Simulation summary

Compound & System & Theory & Remark & Harmonic vibrational wavenumber ν̃ [1/cm] \\
\hline
α-cristobalite SiO$_2$(101) slab bearing 4.9 single silanols (≡Si-OH) per square nanometer of surface & band of the bend of OH bonded to Sn (mixed with the Si-O stretch of OH bonded to Si; motion of the slab's own bonds; the higher in wavenumber of 2 such; one mode per cell) at the reacting site before the step Sn-O-H* + HfCl4 → Sn-O-HfCl3* + HCl (earlier: SnCl4 binds at O-H and loses Cl as HCl, then H2O replaces the grafted group's Cl with OH, releasing HCl (three times)), 1.6 nm² supercell & rev-vdW-DF2 & such values missed their lab check in r2SCAN+rVV10 & 967 \\